Calculated properties

MgCd₄Zn₃O₈ in P3m1
functional: r2SCAN+D3(BJ)
calculated energy gap between occupied and unoccupied states: 0.140 eV

La₆AgGa in C2/m, copper substitutional on silver (Cu_Ag), 1/4 substitution
functional: rev-vdW-DF2
density of states within about 0.4 eV of the Fermi energy: 1.093 states/eV per atom